First-principles data

compound & space group & system & theory & remark & result \\
\hline
Rh & Fm-3m & fluorine substitutional & GGA-PBEsol & not checked against measurements & relative formation energy of F (most stable site = 0) 0.00 eV \\
ZrSi2 & Cmcm & off-center F on Si's site, the 4c Si site whose nearest neighbor is Si at 2.39 Å & r²SCAN & not checked against measurements & ΔE_f relative to the most stable F site (Zr-rich limit set by E_f = 0 for a native defect) 0.00 eV; ΔE_f relative to the most stable F site (Si-rich limit set by E_f = 0 for a native defect) 1.00 eV; formation energy relative to the most stable F site, at the midpoint of the chemical potential range 0.00 eV \\